Simulation summary

- F adatom on Ir(100): r2SCAN+rVV10 distance to the nearest Ir atom (at the easiest hop's saddle) 1.95 Å, height above the clean surface's outermost atom (at the easiest hop's saddle) 1.90 Å, Bader charge (at the easiest hop's saddle) -0.60 e, magnitude of its Hirshfeld spin moment (at the easiest hop's saddle) 0.00 μB